{"compound": "monoclinic Zr₂P₂O", "space_group": "C2/m", "system": "-1% biaxial strain in the (100) plane", "method": "PBEsol", "calculated band gap [eV]": 0.00}
{"compound": "tetragonal Y₃Ni₂O₆", "space_group": "I4/mmm", "method": "PBEsol+U", "calculated band gap [eV]": 0.00}
{"compound": "tetragonal Sr₂PbSnO", "space_group": "P4/mmm", "method": "LDA", "calculated band gap [eV]": 0.00}
{"compound": "tetragonal CrReNi₈", "space_group": "P4/m", "method": "HSE06", "calculated band gap [eV]": 0.00}